| Formula | Symmetry | Case | Method | Result |
|---|---|---|---|---|
| Ca₂Al₂Te₅ | P3̄m1, No. 164 | +1.6% equibiaxial strain in (0001) | HSE06+D3 | lattice parameter a 4.398 angstrom; lattice constant c 18.09 angstrom; crystal density 4.232 g/cm3; average nearest-neighbor distance 2.763 angstrom; shortest bond length from Te to its first coordination sphere 2.505 angstrom; distance from tellurium to the furthest atom in its first coordination sphere 3.155 angstrom |
| KIrS₂ | R3̄m, No. 166 | - | HSE | lattice parameter a 3.688 angstrom; lattice constant c 20.30 angstrom; crystal density 6.153 g/cm3; average nearest-neighbor distance 2.581 angstrom |
| Ge₄SeTe₃ | Pm, No. 6 | at p = 6 GPa | HSE | lattice parameter a 4.083 angstrom; lattice parameter b 8.024 angstrom; lattice constant c 5.740 angstrom; crystal density 6.645 g/cm3; average nearest-neighbor distance 2.686 angstrom; shortest bond length from Ge to its first coordination sphere 2.590 angstrom |
| Mn6Bi2P | P-62m | no spin | GGA-PBEsol | lattice parameter a 6.428 angstrom; lattice constant c 3.565 angstrom; crystal density 10.13 g/cm3; average nearest-neighbor distance 2.324 angstrom |
| Ti₂CN | P3̄m1, No. 164 | P3̄m1-type order, 33% pairs of dissimilar atoms | r²SCAN | lattice parameter a 2.992 angstrom; lattice constant c 15.33 angstrom; crystal density 5.102 g/cm3; average nearest-neighbor distance 2.122 angstrom |
| CH4P2S | P21212 | at 0.5 GPa | HSE06+D3 | lattice parameter a 4.125 angstrom; lattice parameter b 9.594 angstrom; lattice constant c 6.287 angstrom; crystal density 1.469 g/cm3; average nearest-neighbor distance 1.466 angstrom; average S-site bond length (first coordination sphere) 1.627 angstrom |
| Sr₂OTe | P4/nmm, No. 129 | - | HSE | lattice parameter a 4.784 angstrom; lattice constant c 9.537 angstrom; crystal density 4.852 g/cm3; average nearest-neighbor distance 2.657 angstrom; shortest bond length from Sr to its first coordination sphere 2.362 angstrom; distance from strontium to the furthest atom in its first coordination sphere 2.516 angstrom |
| Mg2Fe2Ge2N | C2/m | +1% biaxial strain in the (010) plane | r²SCAN | lattice parameter a 10.51 angstrom; lattice parameter b 3.679 angstrom; lattice constant c 6.543 angstrom; crystal density 5.331 g/cm3; average nearest-neighbor distance 2.077 angstrom; shortest bond length from N to its first coordination sphere 1.723 angstrom |
| K₃TaSeTe₃ | R3m, No. 160 | - | HSE | lattice parameter a 12.30 angstrom; lattice constant c 7.099 angstrom; crystal density 4.069 g/cm3; average nearest-neighbor distance 2.806 angstrom |
| MnFe₃Co₂Ni₂ | Amm2, No. 38 | at p = 15 GPa | GGA-PBEsol | lattice parameter a 2.409 angstrom; lattice parameter b 9.636 angstrom; lattice constant c 6.871 angstrom; crystal density 9.531 g/cm3; average nearest-neighbor distance 2.380 angstrom; shortest bond length from Fe to its first coordination sphere 2.400 angstrom |
| ZrTiSnS₆ | R3, No. 146 | +2% equibiaxial strain in (0001) | HSE06+D3 | lattice parameter a 6.322 angstrom; lattice constant c 17.82 angstrom; crystal density 3.635 g/cm3; average nearest-neighbor distance 2.478 angstrom; shortest bond length from Ti to its first coordination sphere 2.451 angstrom; distance from titanium to the furthest atom in its first coordination sphere 2.452 angstrom |
| CrNi₃ | Pmmm, No. 47 | +1% equibiaxial strain in (001) | GGA-PBEsol | lattice parameter a 2.469 angstrom; lattice parameter b 3.549 angstrom; lattice constant c 4.838 angstrom; crystal density 8.932 g/cm3; average nearest-neighbor distance 2.409 angstrom; shortest bond length from Ni to its first coordination sphere 2.398 angstrom |
| YZrTiNi₉ | R3m, No. 160 | +2% equibiaxial strain in (0001) | r²SCAN | lattice parameter a 4.896 angstrom; lattice constant c 23.11 angstrom; crystal density 7.853 g/cm3; average nearest-neighbor distance 2.473 angstrom; shortest bond length from Ti to its first coordination sphere 2.748 angstrom; distance from titanium to the furthest atom in its first coordination sphere 3.198 angstrom |
| Pb3SeTe2 | I4/mmm | at 3 GPa | r²SCAN | lattice parameter a 4.459 angstrom; lattice constant c 18.86 angstrom; crystal density 8.463 g/cm3; average nearest-neighbor distance 3.090 angstrom; mean Pb-site bond distance (CN = 6) 3.152 angstrom |
| Sb₇O₅F₁₁ | C2, No. 5 | at p = 7.5 GPa | GGA-PBEsol | lattice parameter a 13.12 angstrom; lattice parameter b 5.134 angstrom; lattice constant c 8.759 angstrom; crystal density 6.460 g/cm3; average nearest-neighbor distance 2.109 angstrom; shortest bond length from O to its first coordination sphere 2.031 angstrom |
| InGa₆Sb₅As₂ | R3m, No. 160 | - | r²SCAN | lattice parameter a 4.292 angstrom; lattice constant c 73.55 angstrom; crystal density 5.484 g/cm3; average nearest-neighbor distance 2.582 angstrom; shortest bond length from In to its first coordination sphere 2.639 angstrom; distance from indium to the furthest atom in its first coordination sphere 2.832 angstrom |
| BaCo₂Si | P6₃/mmc, No. 194 | -3.6% equibiaxial strain in (0001) | GGA-PBEsol | lattice parameter a 3.881 angstrom; lattice constant c 11.23 angstrom; crystal density 6.419 g/cm3; average nearest-neighbor distance 2.479 angstrom; shortest bond length from Co to its first coordination sphere 2.263 angstrom; distance from cobalt to the furthest atom in its first coordination sphere 2.329 angstrom |
| AgAu₅In₄Sb₄ | P1̄, No. 2 | - | r²SCAN | lattice parameter a 6.862 angstrom; lattice parameter b 6.873 angstrom; lattice constant c 8.238 angstrom; crystal density 10.02 g/cm3; average nearest-neighbor distance 2.751 angstrom; shortest bond length from In to its first coordination sphere 2.770 angstrom |
| TaMoRu2Ni2Si6 | Cm | +1% uniaxial strain along [001] | r²SCAN | lattice parameter a 13.58 angstrom; lattice parameter b 3.893 angstrom; lattice constant c 6.857 angstrom; crystal density 7.109 g/cm3; average nearest-neighbor distance 2.413 angstrom; shortest bond length from Ru to its first coordination sphere 2.427 angstrom |
| BaCu₂Ga | R3̄m, No. 166 | - | r²SCAN | lattice parameter a 4.284 angstrom; lattice constant c 16.98 angstrom; crystal density 6.168 g/cm3; average nearest-neighbor distance 2.657 angstrom |
| PtCo₂ | Fd3̄m, No. 227 | ↑↑ spin arrangement | GGA-PBEsol | lattice parameter a 6.610 angstrom; crystal density 14.40 g/cm3; average nearest-neighbor distance 2.471 angstrom |
| CdSnAsSb | Cc | +1% uniaxial strain along [001] | r²SCAN | lattice parameter a 8.995 angstrom; lattice parameter b 8.967 angstrom; lattice constant c 7.717 angstrom; crystal density 5.604 g/cm3; average nearest-neighbor distance 2.697 angstrom; shortest bond length from As to its first coordination sphere 2.651 angstrom |
| TlInB₂O₆ | R3̄, No. 148 | - | r²SCAN | lattice parameter a 4.918 angstrom; lattice constant c 15.81 angstrom; crystal density 6.573 g/cm3; average nearest-neighbor distance 1.546 angstrom; shortest bond length from In to its first coordination sphere 2.166 angstrom; distance from indium to the furthest atom in its first coordination sphere 2.166 angstrom |
| Nb₄P₅ | I4/m, No. 87 | -1% equibiaxial strain in (001) | r²SCAN | lattice parameter a 7.788 angstrom; lattice constant c 4.994 angstrom; crystal density 5.772 g/cm3; average nearest-neighbor distance 2.473 angstrom; shortest bond length from Nb to its first coordination sphere 2.467 angstrom; distance from niobium to the furthest atom in its first coordination sphere 2.577 angstrom |